Calculated properties

In-Zn-O in the amorphous phase (In:Zn at. ratio 5:1), In atom (bonded to 7 O; 3.93 Å from the defect) at interstitial H (charge -1; as H on metal; nearest metals In at 1.9 Å, In at 1.9 Å, In at 3.1 Å, In at 3.3 Å and Zn at 3.4 Å) | HSE06 on r2SCAN geometries (remark: such values missed their lab check, which had only other elements; a learned potential made the glass; usually not the lowest form at this charge) | quadrupole coupling C_Q of ¹¹⁵In -299 MHz
In-Ga-O in the amorphous phase (In:Ga at. ratio 2:1), In atom (bonded to 5 O; 3.51 Å from the defect) at an O vacancy holding one H (charge -1; as H on metal; the missing O was bonded to 2 In and 1 Ga; nearest metals Ga at 1.8 Å, In at 2.0 Å, In at 2.4 Å, In at 3.4 Å and In at 3.5 Å) | HSE06 on r2SCAN geometries (remark: such values missed their lab check, which had only other elements; a learned potential made the glass; it may ionize in a larger cell; metals trap two of the electrons, and in HSE06 such forms are almost never as stable as charge +1; includes a lasting rearrangement of the glass) | quadrupole coupling C_Q of ¹¹⁵In 310 MHz
In-Zn-O in the amorphous phase (In:Zn at. ratio 2:1), In atom (bonded to 6 O at 2.01 to 2.58 Å), defect-free quenched configuration #8 | LAK on r2SCAN geometries (remark: such values missed their lab check, which had only other elements; a learned potential made the glass; the sign means little, as η is near 1) | quadrupole coupling C_Q of ¹¹⁵In -339 MHz
In-Ga-O in the amorphous phase (In:Ga at. ratio 3:1), In atom (bonded to 5 O; 2.98 Å from the defect) at an O vacancy with one H 3.6 Å away (charge -1; as H on metal; the missing O was bonded to 3 In and 1 Ga; the metals nearest to the vacant site are Ga at 1.3 Å, In at 1.7 Å, In at 2.6 Å, In at 2.6 Å and In at 3.7 Å) | HSE06 on r2SCAN geometries (remark: such values missed their lab check, which had only other elements; a learned potential made the glass; metals trap two of the electrons, and in HSE06 such forms are almost never as stable as charge +1) | quadrupole coupling C_Q of ¹¹⁵In 392 MHz
amorphous In-Ga-Zn oxide (In:Ga:Zn = 2:3:1), In atom (bonded to 6 O; 2.57 Å from the defect) at interstitial H (charge -1; as a hydroxyl; nearest metals Zn at 2.3 Å, Zn at 2.4 Å, In at 2.6 Å, Ga at 2.6 Å and Ga at 2.7 Å) | LAK on r2SCAN geometries (remark: such values missed their lab check, which had only other elements; a learned potential made the glass; metals trap two of the electrons, and in HSE06 such forms are almost never as stable as charge +1; includes a lasting rearrangement of the glass) | quadrupole coupling C_Q of ¹¹⁵In -116 MHz
amorphous oxide with a metal composition of In:Ga:Zn = 10:1:1, In atom (bonded to 6 O at 2.16 to 2.28 Å), defect-free quenched configuration #7 | LAK on r2SCAN geometries (remark: such values missed their lab check, which had only other elements; a learned potential made the glass) | quadrupole coupling C_Q of ¹¹⁵In -130 MHz
amorphous In2O3, In atom (bonded to 6 O; 2.63 Å from the defect) at interstitial H (charge -1; as a hydroxyl; nearest metals In at 2.4 Å, In at 2.6 Å, In at 2.6 Å, In at 2.9 Å and In at 2.9 Å) | HSE06 on r2SCAN geometries (remark: such values missed their lab check, which had only other elements; a learned potential made the glass; it may ionize in a larger cell; metals trap two of the electrons, and in HSE06 such forms are almost never as stable as charge +1; includes a lasting rearrangement of the glass) | quadrupole coupling C_Q of ¹¹⁵In -338 MHz